## tetragonal TiNb2N3 (space group I4/mmm, no. 139), in the HfNb2N3 lattice
r2SCAN meta-GGA results
mean NN distance: 2.178 angstrom
avg. NN distance at the Ti site (6 neighbors): 2.188 angstrom

## W3MoO12 (space group Cm), +2.4% uniaxial strain along [100], other dimensions held
GGA-PBEsol results
remark: doubtful
electron effective mass: 0.43 m0

## monoclinic ScInN2 (space group C2/m, no. 12), -1% (001) biaxial strain
PET-MAD-S 1.6 (machine-learned potential) results
V/N: 11.8 Å3/atom

## BiSbSe3, sheet
GGA-PBE results
ionisation energy: 5.69 eV